At the MS-B86bl level, the point defect Al<sub>Nb</sub> in L12 NbRu<sub>3</sub> (25% Al doping) shows a density of states within about 0.4 eV of the Fermi level of 1.125 states/eV per atom.